First-principles data

Crystal	Space group	Functional	Remark	Isotropic shear modulus μ (Hill approximation) [GPa]	E_VRH [GPa]	Elastic constant C11 [GPa]	Elastic constant C12 [GPa]	Elastic constant C13 [GPa]	Elastic constant C33 [GPa]
BaPtGa2	R-3m	PET-OMat-S (machine-learned potential)	-	19.92	53.44	105.6	62.36	27.80	76.37
TlGaF4	P4/mmm	PET-MAD-S 1.6 (machine-learned potential)	-	21.20	57.24	164.0	23.71	27.26	100.1
PtAg2In	I-4m2	SevenNet-0 (machine-learned potential)	doubtful: it relaxed to a cell whose proportions differ from the given one's by over 8%	21.94	61.95	138.6	94.72	112.8	140.5
stannite BeCu2SnS4	-	PBEsol	-	35.00	92.23	112.8	71.39	68.55	115.1